{"compound": "WRuB", "space_group": "#62", "method": "r²SCAN", "average Bader volume of W [Å3]": 13.3, "average Bader volume of Ru [Å3]": 13.9, "average Bader volume of B [Å3]": 7.8}
{"compound": "PrNHCl", "space_group": "P63mc", "method": "r²SCAN", "average Bader volume of Pr [Å3]": 19.6, "average Bader volume of N [Å3]": 18.6, "average Bader volume of H [Å3]": 3.7, "average Bader volume of Cl [Å3]": 30.4}
{"compound": "Zr4AgC3", "space_group": "#194", "method": "r²SCAN", "average Bader volume of Zr [Å3]": 12.9, "average Bader volume of Ag [Å3]": 26.3, "average Bader volume of C [Å3]": 14.7}
{"compound": "Rb2NaCu2F7", "space_group": "#139", "method": "r2SCAN+U", "average Bader volume of Rb [Å3]": 24.5, "average Bader volume of Na [Å3]": 9.8, "average Bader volume of Cu [Å3]": 8.4, "average Bader volume of F [Å3]": 14.4}
{"compound": "Ni4Pd5Pt2", "space_group": "#12", "method": "r²SCAN", "average Bader volume of Ni [Å3]": 10.7, "average Bader volume of Pd [Å3]": 14.8, "average Bader volume of Pt [Å3]": 16.8}
{"compound": "K2IrTe3O12", "space_group": "#12", "method": "r²SCAN", "average Bader volume of K [Å3]": 22.4, "average Bader volume of Ir [Å3]": 12.2, "average Bader volume of Te [Å3]": 8.6, "average Bader volume of O [Å3]": 14.4}
{"compound": "CaRuF6", "space_group": "P312", "method": "r²SCAN", "average Bader volume of Ca [Å3]": 12.1, "average Bader volume of Ru [Å3]": 10.5, "average Bader volume of F [Å3]": 15.4}
{"compound": "CsSbF6 (cesium hexafluoroantimonate)", "space_group": "#148", "method": "r²SCAN", "average Bader volume of Cs [Å3]": 35.6, "average Bader volume of Sb [Å3]": 8.2, "average Bader volume of F [Å3]": 16.8}
{"compound": "Lu2CBr2", "space_group": "#164", "method": "r2SCAN+rVV10", "average Bader volume of Lu [Å3]": 13.5, "average Bader volume of C [Å3]": 19.1, "average Bader volume of Br [Å3]": 31.9}
{"compound": "Ba2AgAu3Al4", "space_group": "#115", "method": "r²SCAN", "average Bader volume of Ba [Å3]": 25.4, "average Bader volume of Ag [Å3]": 25.8, "average Bader volume of Au [Å3]": 34.4, "average Bader volume of Al [Å3]": 12.1}
{"compound": "Ba3Pa2PuAs6", "space_group": "#12", "method": "r2SCAN+rVV10", "average Bader volume of Ba [Å3]": 28.3, "average Bader volume of Pa [Å3]": 22.2, "average Bader volume of Pu [Å3]": 23.1, "average Bader volume of As [Å3]": 34.4}
{"compound": "C27H29NO6S", "space_group": "#1", "method": "r2SCAN+rVV10", "average Bader volume of C [Å3]": 9.8, "average Bader volume of H [Å3]": 6.4, "average Bader volume of O [Å3]": 15.1, "average Bader volume of N [Å3]": 13.3, "average Bader volume of S [Å3]": 6.8}
{"compound": "GdVO4", "space_group": "I41/a", "method": "r²SCAN", "average Bader volume of Gd [Å3]": 13.9, "average Bader volume of V [Å3]": 6.9, "average Bader volume of O [Å3]": 13.1}
{"compound": "Rb3Cr2NpSe6", "space_group": "C2/m", "method": "r2SCAN+rVV10", "average Bader volume of Rb [Å3]": 27.1, "average Bader volume of Cr [Å3]": 11.6, "average Bader volume of Np [Å3]": 21.5, "average Bader volume of Se [Å3]": 32.5}
{"compound": "NbMnGa", "space_group": "#74", "method": "r²SCAN", "average Bader volume of Nb [Å3]": 16.7, "average Bader volume of Mn [Å3]": 13.4, "average Bader volume of Ga [Å3]": 15.3}
{"compound": "HfPdZn", "space_group": "#189", "method": "r²SCAN", "average Bader volume of Hf [Å3]": 14.2, "average Bader volume of Pd [Å3]": 21.2, "average Bader volume of Zn [Å3]": 15.1}
{"compound": "BaCaAg2Sb2", "space_group": "#164", "method": "r2SCAN+rVV10", "average Bader volume of Ba [Å3]": 28.5, "average Bader volume of Ca [Å3]": 14.4, "average Bader volume of Ag [Å3]": 25.1, "average Bader volume of Sb [Å3]": 37.1}
{"compound": "K2NaPdF6", "space_group": "#139", "method": "r²SCAN", "average Bader volume of K [Å3]": 19.6, "average Bader volume of Na [Å3]": 7.2, "average Bader volume of Pd [Å3]": 11.8, "average Bader volume of F [Å3]": 15.1}
{"compound": "HfV2Fe9", "space_group": "R-3m", "method": "r²SCAN", "average Bader volume of Hf [Å3]": 14.2, "average Bader volume of V [Å3]": 12.1, "average Bader volume of Fe [Å3]": 13.3}
{"compound": "BaY(BO3)2", "space_group": "#15", "method": "r²SCAN", "average Bader volume of Ba [Å3]": 23.8, "average Bader volume of Y [Å3]": 12.2, "average Bader volume of B [Å3]": 1.6, "average Bader volume of O [Å3]": 15.8}
{"compound": "Sc5Ni4Ru", "space_group": "#123", "method": "r²SCAN", "average Bader volume of Sc [Å3]": 10.7, "average Bader volume of Ni [Å3]": 20.3, "average Bader volume of Ru [Å3]": 22.8}
{"compound": "Sr3Co2O4Cl2", "space_group": "I4/mmm", "method": "r2SCAN+U", "average Bader volume of Sr [Å3]": 16.4, "average Bader volume of Co [Å3]": 11.2, "average Bader volume of O [Å3]": 13.1, "average Bader volume of Cl [Å3]": 28.0}
{"compound": "SrPt2Zn", "space_group": "#166", "method": "r²SCAN", "average Bader volume of Sr [Å3]": 17.2, "average Bader volume of Pt [Å3]": 22.8, "average Bader volume of Zn [Å3]": 13.0}
{"compound": "Y4SiSeS2", "space_group": "#10", "method": "r²SCAN", "average Bader volume of Y [Å3]": 15.7, "average Bader volume of Si [Å3]": 32.8, "average Bader volume of Se [Å3]": 31.1, "average Bader volume of S [Å3]": 28.5}
{"compound": "Cs2CdBr4 (cesium tetrabromocadmate)", "space_group": "#14", "method": "r2SCAN+rVV10", "average Bader volume of Cs [Å3]": 39.9, "average Bader volume of Cd [Å3]": 20.7, "average Bader volume of Br [Å3]": 43.2}
{"compound": "Na3GaNp3S8", "space_group": "#166", "method": "r²SCAN", "average Bader volume of Na [Å3]": 9.5, "average Bader volume of Ga [Å3]": 11.3, "average Bader volume of Np [Å3]": 20.5, "average Bader volume of S [Å3]": 32.2}
{"compound": "Na2Ni(SeO4)2·2H2O", "space_group": "#2", "method": "r2SCAN+U", "average Bader volume of Na [Å3]": 8.6, "average Bader volume of Ni [Å3]": 8.9, "average Bader volume of H [Å3]": 1.5, "average Bader volume of Se [Å3]": 8.2, "average Bader volume of O [Å3]": 15.3}
{"compound": "Ca2FeAl2Si4BO16", "space_group": "P-1", "method": "r2SCAN+U", "average Bader volume of Ca [Å3]": 12.3, "average Bader volume of Fe [Å3]": 8.2, "average Bader volume of Al [Å3]": 3.2, "average Bader volume of Si [Å3]": 2.8, "average Bader volume of B [Å3]": 1.2, "average Bader volume of O [Å3]": 14.3}
{"compound": "MgNiF6", "space_group": "#148", "method": "r2SCAN+U", "average Bader volume of Mg [Å3]": 4.6, "average Bader volume of Ni [Å3]": 6.0, "average Bader volume of F [Å3]": 12.9}
{"compound": "Sr4RhO6", "space_group": "#167", "method": "r²SCAN", "average Bader volume of Sr [Å3]": 16.5, "average Bader volume of Rh [Å3]": 10.8, "average Bader volume of O [Å3]": 14.2}
{"compound": "Ca5RhPd2", "space_group": "Pbam", "method": "r²SCAN", "average Bader volume of Ca [Å3]": 15.8, "average Bader volume of Rh [Å3]": 44.1, "average Bader volume of Pd [Å3]": 41.2}
{"compound": "Cs2Li2GeS4", "space_group": "#2", "method": "r2SCAN+rVV10", "average Bader volume of Cs [Å3]": 37.7, "average Bader volume of Li [Å3]": 3.6, "average Bader volume of Ge [Å3]": 12.8, "average Bader volume of S [Å3]": 35.8}